compound & symmetry & method & lattice constant a [Å] & lattice constant b [Å] & lattice constant c [Å] & density [g/cm³] & mean distance to the nearest neighbour [Å] & shortest distance from W to another atom [Å] \\
\hline
WNb & Cmmm, No. 65 & DFT (PBE) & 3.239 & 4.562 & 4.588 & 13.56 & 2.797 & 2.797 \\